crystal; symmetry; case; method; lowest optical phonon at the zone centre (negative if imaginary) [cm⁻¹]
trigonal Al₃As₂Sb; P3m1; under biaxial strain of -4.5% in the (112̄0) plane, other dimensions fixed; PET-OMat-S+D3(BJ) (machine-learned potential); 31.12